Simulation summary

rhombohedral CaSc3Pt8 (R3m) by r²SCAN => states at the Fermi level per eV per atom of its element (Ca 3d) 0.28, states at the Fermi level per eV per atom of its element (Sc 3d) 0.71, states at the Fermi level per eV per atom of its element (Pt 5d) 0.35
tetragonal Ba2Ca2BiAsO (I4mm) by HSE => calculated band gap 0.90 eV